| Crystal | Space group | Method | Remark | ΔE relative to the Fd3̄m configuration [meV per atom] |
|---|---|---|---|---|
| ordered Sc₀.₅Ga₀.₅N | No. 123 | PW91 | doubtful: it includes the strain energy of another functional's geometry | 42.01 |
| ZnLi | No. 123 | DFT (PBE) | doubtful: it includes the strain energy of another functional's geometry | 60.65 |